NaBaFe₃O₆ (Ia3̄)
functional: r2SCAN+U, by a search for non-collinear orders
M_tot (noncollinear): 0.00 μB per formula unit

MnNi₄Be₂Ga (P4/mmm)
functional: LDA, by a search for non-collinear orders
M_tot (noncollinear): 0.00 μB per formula unit

CaFeCuAs2 (P3m1)
functional: r2SCAN, by a search for non-collinear orders
M_tot (noncollinear): 0.00 μB per formula unit

Mn₃C₆N₈S₃ (P6̄)
functional: r2SCAN+rVV10, by a search for non-collinear orders
M_tot (noncollinear): 0.00 μB per formula unit

hexagonal FeInO₃
functional: r2SCAN, by a search for non-collinear orders
M_tot (noncollinear): 0.00 μB per formula unit

Na₃Li₂Fe₃Zr₂Ti₂O₁₅ (P3)
functional: r2SCAN, by a search for non-collinear orders
M_tot (noncollinear): 0.00 μB per formula unit

Ca₅Fe₆O₁₄ (R3̄)
functional: r2SCAN, by a search for non-collinear orders
M_tot (noncollinear): 0.00 μB per formula unit

Na₃LaOs₂Si₂O₁₂ (Pn3̄)
functional: r2SCAN, by a search for non-collinear orders
M_tot (noncollinear): 0.00 μB per formula unit